{"formula": "ReNCl4", "sg": "No. 79", "xc": "r2SCAN+rVV10", "main component Vzz of the EFG tensor at Re [×10²¹ V/m²]": -18.1, "(Vxx − Vyy)/Vzz at the Re site": 0.00, "absolute value of eQV_zz/h at the rhenium nucleus [MHz]": 850, "highest Re NQR frequency [MHz]": 255, "main component Vzz of the EFG tensor at N [×10²¹ V/m²]": -7.34, "(Vxx − Vyy)/Vzz at the N site": 0.00}
{"formula": "HfRbSe3", "sg": "No. 12", "xc": "r2SCAN+SOC", "spin-splitting energy ΔE (VB) [meV]": 0.00, "VB spin-splitting coefficient α [eV Å]": 0.00, "CB spin splitting [meV]": 0.00, "linear spin-splitting coefficient of the conduction band [eV Å]": 0.00}
{"formula": "InAu4Ca3", "sg": "No. 166", "xc": "r²SCAN", "electronic DOS at the Fermi energy [per eV per atom]": 0.40}
{"formula": "LaSc2Pd4Al", "sg": "R-3m", "xc": "r²SCAN", "La 5d partial density of states at the Fermi level per eV per La atom": 0.91, "La 4f partial density of states at the Fermi level per eV per La atom": 0.078, "Sc 3d partial density of states at the Fermi level per eV per Sc atom": 0.88, "Pd 4d partial density of states at the Fermi level per eV per Pd atom": 0.12, "Al 3p partial density of states at the Fermi level per eV per Al atom": 0.58}